First-principles data

Mo3MnB4 (space group Pmm2)
functional: r²SCAN
states at the Fermi level: 0.32 per eV per atom

hexagonal NbNiP₂ (space group #194)
functional: r²SCAN
absorption of a small sphere in water (400 to 700 nm): 13 μm²/μm³
absorption of a small sphere in water (700 to 1350 nm): 6.4 μm²/μm³